According to PBEsol ΔSCF on r2SCAN+rVV10 geometries, a surface O atom (bonded to 2 Hf, and to C of the adsorbate; 0.1 Å below the adsorbate-free surface's top heavy atom) beside reacted hexafluorobutadiene (turned into C4HF6 (with H from the slab, on Hf and O)) on hydroxylated (001) surface of monoclinic HfO₂ with 7.6 bridging OH groups per nm² (adsorbed at an areal density of 0.95/nm²) (remark: its lab check passed, but had no case like this; other products may be lower) has a core-level O 1s binding energy (from the vacuum level of the adsorbate-free surface, calibrated to one measured line) of 537.86 eV and a core-level O 1s binding-energy shift (relative to the substrate's own line) of 2.46 eV.

At the PBEsol ΔSCF on r2SCAN+rVV10 geometries level, a surface O atom (bonded to H and 2 Al, and to Hf of the adsorbate; donating 2 H bonds to O; level with the adsorbate-free surface's top heavy atom) beside the adsorbed product of the step O-H* + HfI4 → O-HfI3* + HI on (0001)-oriented α-Al₂O₃ with its surface hydroxylated to 15.3 bridging OH per nm² (adsorbed at an areal density of 0.73/nm²) (remark: its lab check passed, but had no case like this; the product may have lower forms) shows a core-level O 1s binding energy (from the vacuum level of the adsorbate-free surface, calibrated to one measured line) of 536.25 eV and a core-level O 1s binding-energy shift (relative to the substrate's own line) of 1.91 eV.

At the PBEsol ΔSCF on r2SCAN+rVV10 geometries level, a surface O atom (bonded to H and Si, and to Ga of the adsorbate; 0.1 Å above the adsorbate-free surface's top heavy atom) beside intact adsorbed Ga(tBu)3 on OH-terminated α-cristobalite SiO₂(101) bearing 4.9 single Si–OH groups per square nanometer (adsorbed at an areal density of 0.61/nm²) (remark: its lab check passed, but had no case like this) shows a core-level O 1s binding energy (from the vacuum level of the adsorbate-free surface, calibrated to one measured line) of 538.61 eV and a core-level O 1s binding-energy shift (relative to the substrate's own line) of 0.67 eV.